PBEsol on HSE06 geometries run on wurtzite AlN, Ni_Al, charge -1, spin 1, about Cs symmetry, nucleus: Al with 4 N at 1.84 to 1.91 Å, 3.09 Å from the atom with the most spin, mean of 2 alike finished: aluminum-27 nuclear quadrupole coupling eQV_zz/h = -4.43 MHz, spin-up minus spin-down electron count in the atom's Voronoi cell = 0.005 electrons